Sc-Ru-Rh-Ga compound ScRuRhGa (#47)
functional: r²SCAN
reflectivity (450 nm): 46 %
reflectivity (550 nm): 47 %
reflectivity (633 nm): 45 %
reflectivity (650 nm): 44 %

Pt-In-Sn compound PtInSn (#216)
functional: r²SCAN
reflectivity (450 nm): 56 %
reflectivity (550 nm): 49 %
reflectivity (633 nm): 48 %
reflectivity (650 nm): 50 %

Ba-Pd-Ag compound Ba2PdAg (#11)
functional: r²SCAN
reflectivity (450 nm): 40 %
reflectivity (550 nm): 45 %
reflectivity (633 nm): 44 %
reflectivity (650 nm): 45 %

calcium ruthenium carbide CaRu2C2 (#139)
functional: r²SCAN
reflectivity (450 nm): 35 %
reflectivity (550 nm): 41 %
reflectivity (633 nm): 34 %
reflectivity (650 nm): 33 %

V-Mo-Ru compound V2Mo3Ru (#141)
functional: r²SCAN
reflectivity (450 nm): 62 %
reflectivity (550 nm): 61 %
reflectivity (633 nm): 61 %
reflectivity (650 nm): 60 %

CaAg2Bi2 (Cmcm)
functional: r2SCAN+rVV10
reflectivity (450 nm): 42 %
reflectivity (550 nm): 44 %
reflectivity (633 nm): 59 %
reflectivity (650 nm): 62 %

ordered Sr0.25Ca0.75Mg2 (#160)
functional: r²SCAN
reflectivity (450 nm): 54 %
reflectivity (550 nm): 81 %
reflectivity (633 nm): 85 %
reflectivity (650 nm): 85 %

LaCrAsO (#129)
functional: r²SCAN
reflectivity (450 nm): 27 %
reflectivity (550 nm): 25 %
reflectivity (633 nm): 28 %
reflectivity (650 nm): 28 %

V4InGeN2 (#187)
functional: r²SCAN
reflectivity (450 nm): 46 %
reflectivity (550 nm): 48 %
reflectivity (633 nm): 49 %
reflectivity (650 nm): 50 %

ordered ScGa1.5Al0.5 (#194)
functional: r²SCAN
reflectivity (450 nm): 58 %
reflectivity (550 nm): 54 %
reflectivity (633 nm): 56 %
reflectivity (650 nm): 56 %

Mg-Ag compound Mg5Ag2 (#72)
functional: r²SCAN
reflectivity (450 nm): 81 %
reflectivity (550 nm): 83 %
reflectivity (633 nm): 83 %
reflectivity (650 nm): 82 %

Ti-Co-Rh compound Ti4CoRh3 (#123)
functional: r²SCAN
reflectivity (450 nm): 48 %
reflectivity (550 nm): 45 %
reflectivity (633 nm): 47 %
reflectivity (650 nm): 48 %

aluminum tantalum sulfide AlTa3S6 (#193)
functional: r²SCAN
reflectivity (450 nm): 40 %
reflectivity (550 nm): 38 %
reflectivity (633 nm): 38 %
reflectivity (650 nm): 39 %

Hf-Pd-Pt compound HfPd2Pt5 (#69)
functional: r²SCAN
reflectivity (450 nm): 65 %
reflectivity (550 nm): 67 %
reflectivity (633 nm): 67 %
reflectivity (650 nm): 68 %

calcium nickel copper carbide Ca4Ni2CuC5 (#12)
functional: r²SCAN
reflectivity (450 nm): 28 %
reflectivity (550 nm): 31 %
reflectivity (633 nm): 32 %
reflectivity (650 nm): 34 %

Sc3CS2 (#71)
functional: r²SCAN
reflectivity (450 nm): 31 %
reflectivity (550 nm): 31 %
reflectivity (633 nm): 26 %
reflectivity (650 nm): 25 %